When a neutral carbon-site vacancy (VC) (site 3 of 3) in Ti6C5F [C2/m, #12] (vs. pure elements, 36 atoms/cell) is calculated with BEEF-vdW (remark: doubtful: it includes the strain energy of another functional's geometry), the energy of formation is 1.68 eV.
When a neutral silver-site vacancy (VAg) in AgPt2Se4 [P2/m, #10] (vs. pure elements, 28 atoms/cell) is calculated with hybrid DFT (HSE06) (remark: doubtful: it includes the strain energy of another functional's geometry), the energy of formation is 1.11 eV.
When a neutral antimony-site vacancy (VSb) in Al8P3As4Sb [Pm, #6] (vs. pure elements, 64 atoms/cell) is calculated with PET-OMat-S (machine-learned potential), the energy of formation is 2.19 eV.
We ran DFT (PBEsol) on a neutral nitrogen-site vacancy (VN) (site 3 of 8) in Sn3Al2Zn3N8 [Pm, #6] (vs. pure elements, 32 atoms/cell) and found that its energy of formation is 2.38 eV.
We ran DFT (PBEsol) on a neutral yttrium-site vacancy (VY) in InZrY2O [P4/mmm, #123] (vs. pure elements, 30 atoms/cell) and found that its energy of formation is 1.57 eV.
When a neutral gold-site vacancy (VAu) in Zn4Cu3Au [P4/mmm, #123] (vs. pure elements, 32 atoms/cell) is calculated with hybrid DFT (HSE06) (remark: doubtful: it includes the strain energy of another functional's geometry), the energy of formation is 0.96 eV.
When a neutral Ir interstitial in Zr2Ir [I4/mcm] (24-atom cell, Zr-rich) is calculated with DFT (PBEsol), the energy of formation is 2.45 eV.
We ran DFT (PBEsol) on a neutral sodium-site vacancy (VNa) (site 1 of 2) in CdPbNa2Cl6 [R3, #146] (vs. pure elements, 30 atoms/cell) (remark: doubtful) and found that its energy of formation is 4.28 eV.
When a neutral molybdenum-site vacancy (VMo) (14-fold site) in FeMo4Ta5 [P4/mmm, #123] (vs. pure elements, 40 atoms/cell) is calculated with SOGGA11 (remark: doubtful: it includes the strain energy of another functional's geometry), the energy of formation is 2.38 eV.
We ran PET-OMat-S (machine-learned potential) on a neutral arsenic interstitial (As_i) in ordered Ga0.25Al0.75As [Cm, #8] (vs. pure elements, 32 atoms/cell) and found that its energy of formation is 3.21 eV.
When a neutral tin antisite on the copper site (SnCu) (next to 2 Cu, 6 Pd and 4 Sn) in cabriite (SnCuPd2) (vs. pure elements, 32 atoms/cell) is calculated with DFT (r2SCAN), the energy of formation is 0.76 eV.
We ran mBEEF on a neutral magnesium antisite on the rhodium site (MgRh) in AuRhMg2 [P4/mmm, #123] (vs. pure elements, 32 atoms/cell) (remark: doubtful: it includes the strain energy of another functional's geometry) and found that its energy of formation is 1.25 eV.
We ran DFT (r2SCAN) on a neutral oxygen-site vacancy (VO) (site 5 of 8) in ordered Hf0.25Ti0.75O2 [Cm, #8] (vs. pure elements, 36 atoms/cell) (remark: doubtful) and found that its energy of formation is 6.20 eV.
We ran DFT (PBEsol) on a neutral carbon-site vacancy (VC) (site 3 of 3) in Zr2Hf6C3N5 [Cm, #8] (vs. pure elements, 48 atoms/cell) and found that its energy of formation is 1.52 eV.
We ran SevenNet-0 (machine-learned potential) on a neutral cobalt-site vacancy (VCo) (site 2 of 6) in Co12Mo2WNb [Imm2, #44] (vs. pure elements, 32 atoms/cell) and found that its energy of formation is 1.72 eV.
When a neutral scandium antisite on the platinum site (ScPt) (5-fold site) in Pt3ScLa2Si4 [P-4m2, #115] (vs. pure elements, 30 atoms/cell) is calculated with r2SCAN+SOC (remark: doubtful: it includes the strain energy of another functional's geometry), the energy of formation is 2.81 eV.